Calculated properties

With r²SCAN, we obtain for Rb<sub>4</sub>AuSb in C2/c a calculated direct band gap of 0.79 eV and a calculated band gap with SOC of 0.64 eV.

With HSE06, we obtain for KCrF<sub>3</sub> in P4/mmm a calculated direct band gap of 3.80 eV.

Calculations on SrNiOsO<sub>6</sub> in P312 with HSE06 yield a calculated direct band gap of 1.23 eV.

Calculations on CdSnSbP in Cc with GW (G0W0 from HSE06) yield a calculated direct band gap of 0.66 eV, a spectral weight of the quasiparticle peak at the VBM of 0.76, a spectral weight of the quasiparticle peak at the CBM of 0.77, a calculated band gap with SOC of 0.61 eV and a calculated min. direct gap (incl. SOC) of 0.61 eV.